First-principles data

When Zn on C's site in 3C-SiC in F-43m (charge +4, Zn relaxed off the site, like an interstitial beside a vacancy) is calculated with PBEsol (remark: from a small supercell, whose images affect the defect strongly), the distance from Zn to C (the 3 nearest C among the neighbors of Zn and of its starting site) is 2.14 Å, the stretching force constant between Zn and C (the 3 nearest C among the neighbors of Zn and of its starting site) is 3.8 eV/Å², the distance from Zn to Si (the 3 nearest Si among the neighbors of Zn and of its starting site) is 2.27 Å, the stretching force constant between Zn and Si (the 3 nearest Si among the neighbors of Zn and of its starting site) is 8.2 eV/Å², the distance from Zn to Si (the 4th nearest Si among the neighbors of Zn and of its starting site) is 3.39 Å and the stretching force constant between Zn and Si (the 4th nearest Si among the neighbors of Zn and of its starting site) is -0.1 eV/Å².